Simulation summary

Within DFT-r2SCAN, strontium magnesium lead sulfide (Sr2MgPbS4) (P2/m, no. 10) is found to have a hole mass (harmonic mean over directions) of 0.604 m_e.

NaAlPo2 (I4/mcm) was studied in r2SCAN+D3(BJ)-ATM (remark: doubtful), where its hole mass (harmonic mean over directions) equals 0.420 m_e.

potassium silver tin fluoride (KAgSnF6) (P312, no. 149) was studied in DFT (LDA) (remark: doubtful), where its hole mass (harmonic mean over directions) equals 8.762 m_e.

Within DFT (LDA), ordered ZnS0.4Se0.2Te0.4 (R3m, no. 160) (remark: doubtful: the gap is so narrow that the bands may be inverted) is found to have a hole mass (harmonic mean over directions) of 0.220 m_e.

ZnTiN2 (I-42d) was studied in DFT (LDA), where its hole mass (harmonic mean over directions) equals 0.936 m_e.

CdCaOSe (P6_3mc, no. 186) was studied in AM05, where its hole mass (harmonic mean over directions) equals 0.356 m_e.

Within DFT-HSE06, silver scandium tin oxide (AgScSnO4) (I-4, no. 82) (remark: doubtful) is found to have a hole mass (harmonic mean over directions) of 4.109 m_e.

MgAgSbO4 (I-4, no. 82) was studied in TM (remark: doubtful), where its hole mass (harmonic mean over directions) equals 4.660 m_e.

Within DFT (LDA), ordered CuIn0.5Al0.5TeSe (P1, no. 1) is found to have a hole mass (harmonic mean over directions) of 0.158 m_e.

Within DFT-PBEsol, Cu2ZnSiO4 (C2/m) is found to have a hole mass (harmonic mean over directions) of 2.028 m_e, a shear modulus (Hill average) of 61.80 GPa, a Young's modulus (Hill average) of 164.4 GPa, a Poisson's ratio (Hill average) of 0.331 and a longitudinal speed of sound in a polycrystal of 6.534 km/s.

Within DFT-r2SCAN, Sb2O2Se (I4/mmm, no. 139) (remark: doubtful: the gap is so narrow that the bands may be inverted) is found to have a hole mass (harmonic mean over directions) of 0.465 m_e.

Within TM, cesium silver rhodium chloride (Cs2AgRhCl6) (Fm-3m, no. 225) is found to have a hole mass (harmonic mean over directions) of 3.020 m_e.